Calculated properties

We ran DFT-HSE06 on CaRu2BGe2 [P4/mmm, #123] (remark: doubtful: it includes the strain energy of another functional's geometry) and found that its E_f is -0.55 eV per atom.
When K4Ca4AsP3 [Amm2, #38] is calculated with PET-OMat-S (machine-learned potential), the energy relative to the I4mm ordering is -0.086 meV atom⁻¹.
We ran DFT-PBEsol on LiBi2NbSe6 [C2/m] and found that its E_f is -0.45 eV per atom.
When AgCd2GaTe4 [I-42m] is calculated with DFT-PBEsol, the electron band mass is 0.05 m0.
When FeCo2Al [P4/mmm, #123] is calculated with MACE-MPA-0 (machine-learned potential), the incompressibility is 190 GPa.
When ordered TaW0.25Mo0.75 [Fmmm, #69] is calculated with r2SCAN-L (remark: doubtful: it includes the strain energy of another functional's geometry), the E_f is -0.16 eV per atom.
We ran DFT-PBEsol on MgCd3Se3Te [P3m1, #156] and found that its calculated Eg (direct) is 0.257 eV.
We ran DFT-PBEsol on ScPt6Ag [P4/mmm, #123] and found that its average DOS within approximately ±0.2 eV of the Fermi level is 0.924 states/eV per atom, its G_Hill is 88.86 GPa, its Young's modulus (Voigt–Reuss–Hill average) is 236.4 GPa, its elastic modulus C11 is 315.7 GPa, its elastic modulus C12 is 192.7 GPa and its elastic modulus C13 is 186.4 GPa.
When Hf4WC2N3 [I4mm] is calculated with SevenNet-l3i5 (machine-learned potential), the min. optical phonon freq. at Γ (imag. as negative) is 41.47 1/cm.
We ran DFT-PBEsol on MnFe3Pd3Ni [Pmm2, #25] (+0.8% biaxial strain in the (001) plane) and found that its magnetization M is 1.72 μB/atom.
When AlSCl [R3m, #160] (-0.8% uniaxial strain along [11-20]) is calculated with DD-r2SCANH, the photon energy at which the absorption coefficient reaches 10 μm⁻¹ is 7.496 eV, the reflectivity at 589 nm is 9.080 %, the refractive index at 589 nm is 1.863, the k (589 nm) is 0.000, the refractive index at 193 nm is 2.265 and the k (193 nm) is 0.002.
When Mn2PtIn3 [P4/mmm, #123] (on the lattice of Mn2NiIn3) is calculated with SOGGA, the magnetization M is 0.90 μB/atom.